Crystal; Symmetry; Theory; Mean atomic volume [Å³/atom]
intermetallic VFePt₃Ni₃; P4̄m2, #115; PET-OMat-S (machine-learned potential); 13.1